low-density a-InGaZnO4 (ρ = 5.24 g/cm³), O atom (bonded to 2 In and 1 Ga at 1.90 to 2.12 Å), no defects, quench #4 / DFT-r2SCAN (remark: such values missed their lab check; a learned potential made the glass) / oxygen-17 quadrupolar coupling C_Q: 3.62 MHz / EFG asymmetry parameter η: 0.60